According to r2SCAN, (V_N + O) near the interface of polar-oriented GaN with overlying Si₃N₄ (Si₃N₄/GaN interface 1, gallium-polar (0001) orientation of the GaN, 3.9 Å into the GaN) (remark: one site in one model; shallow levels aren't counted) has a defect charge q stable over the whole GaN bandgap of 1 e.